Simulation summary

crystal, symmetry, theory, remark, enthalpy of mixing ΔH_mix from the P4/nbm end members IrSn₄ and IrPb₄ [meV atom⁻¹]
IrSn₃Pb, "Aem2, No. 39", DFT (LDA), doubtful: it includes the strain energy of another functional's geometry, 12.76